Calculated properties

m-hafnium dioxide, Sr–Ta complex (Sr_Hf–Ta_Hf), charge 0, spin 1/2, about C1 symmetry, nucleus: Sr with 7 O at 2.32 to 2.47 Å, part of the defect, 2.37 Å from the atom with the most spin by r2SCAN on HSE06 geometries -> net spin on the atom (in its Voronoi cell) 0.017 electrons
3C-SiC (F-43m), B on C's site next to interstitial H, 3C polytype, charge +1, spin 1/2, about C2v symmetry, nucleus: Si with 1 H at 1.72 Å, 3 C at 1.84 to 1.89 Å and 1 B at 2.03 Å, 2.03 Å from the atom with the most spin, mean of 2 alike by r2SCAN on HSE06 geometries (remark: probably depends on the cell's size) -> net spin on the atom (in its Voronoi cell) 0.001 electrons
low quartz (silicon dioxide), S–Cu complex (S_O–Cu_i), charge 0, spin 1/2, about C1 symmetry, nucleus: Cu with 2 O at 2.15 to 2.22 Å, 1 S at 2.22 Å and 1 Si at 2.26 Å, part of the defect and with the most spin by r2SCAN on HSE06 geometries (remark: this charge is never the stable one) -> net spin on the atom (in its Voronoi cell) 0.322 electrons
monoclinic zirconium oxide (P21/c), Sc–vacancy complex (Sc_Zr–V_O), charge +2, spin 1/2, on the O site with 3 Zr at a mean 2.09 Å, about C1 symmetry, nucleus: Zr with 7 O at 2.03 to 2.27 Å, 2.22 Å from the atom with the most spin by r2SCAN on HSE06 geometries -> net spin on the atom (in its Voronoi cell) -0.010 electrons
rutile stannic oxide (P42/mnm), Zn–H complex (Zn_Sn–H_i), charge 0, spin 1/2, about C1 symmetry, nucleus: Sn with 6 O at 2.01 to 2.15 Å, 2.15 Å from the atom with the most spin by r2SCAN on HSE06 geometries -> net spin on the atom (in its Voronoi cell) -0.007 electrons
diamond cubic silicon, S–F complex (S_Si–F_i), charge 0, spin 1/2, about Cs symmetry, nucleus: Si with 1 S at 2.31 Å and 3 Si at 2.33 to 2.36 Å, 3.96 Å from the atom with the most spin by HSE06 (remark: probably depends on the cell's size; sensitive to the k-mesh) -> net spin on the atom (in its Voronoi cell) 0.058 electrons, net s spin on the atom (in its PAW sphere) 0.001 electrons, net p spin on the atom (in its PAW sphere) 0.017 electrons, net d spin on the atom (in its PAW sphere) 0.001 electrons
ordered Hf0.5Zr0.5O2 (Pc), C–W complex (C_O–W_Hf), polar orthorhombic phase, Hf and Zr in alternate (001) planes, charge -1, spin 1/2, on the O site with 1 Hf and 2 Zr at a mean 2.11 Å, about C1 symmetry, nucleus: Hf with 7 O at 2.03 to 2.28 Å, 3.75 Å from the atom with the most spin by r2SCAN on HSE06 geometries -> net spin on the atom (in its Voronoi cell) 0.003 electrons
α-germanium, substitutional Mg impurity (Mg_Ge), at the measured lattice, charge -1, spin 1/2, about Cs symmetry, nucleus: Ge with 4 Ge at 2.42 to 2.45 Å, 2.42 Å from the atom with the most spin by HSE06 (remark: not fully relaxed; probably depends on the cell's size; sensitive to the k-mesh) -> net spin on the atom (in its Voronoi cell) 0.013 electrons, net s spin on the atom (in its PAW sphere) -0.001 electrons, net p spin on the atom (in its PAW sphere) 0.005 electrons, net d spin on the atom (in its PAW sphere) 0.003 electrons
zinc-blende GaP (F-43m), vacancy of Ga next to interstitial H, charge -1, spin 1/2, about Cs symmetry, nucleus: P with 3 Ga at 2.32 to 2.34 Å, 3.67 Å from the atom with the most spin, mean of 2 alike by PBEsol on HSE06 geometries -> net spin on the atom (in its Voronoi cell) 0.062 electrons
α-Al2O3 (R-3c), Cl on O's site next to Y on Al's site, charge +2, spin 1/2, about C1 symmetry, nucleus: Y with 9 O at 2.07 to 3.01 Å and 1 Cl at 2.55 Å, part of the defect, 4.1 Å from the atom with the most spin by DD-PBE0 on HSE06 geometries -> net spin on the atom (in its Voronoi cell) 0.008 electrons
hexagonal gallium(III) nitride, Ca–Mn complex (Ca_Ga–Mn_Ga), charge +1, spin 1, about Cs symmetry, nucleus: Mn with 4 N at 1.73 to 1.83 Å, part of the defect and with the most spin by HSE06 -> net spin on the atom (in its Voronoi cell) 2.151 electrons, net s spin on the atom (in its PAW sphere) 0.015 electrons, net p spin on the atom (in its PAW sphere) -0.005 electrons, net d spin on the atom (in its PAW sphere) 2.114 electrons
zinc-blende gallium(III) arsenide, B–H complex (B_Ga–H_i), charge 0, spin 1/2, about C3v symmetry, nucleus: Ga with 4 As at 2.43 to 2.45 Å, 2.43 Å from the atom with the most spin, mean of 3 alike by DD-PBE0 on HSE06 geometries -> net spin on the atom (in its Voronoi cell) 0.010 electrons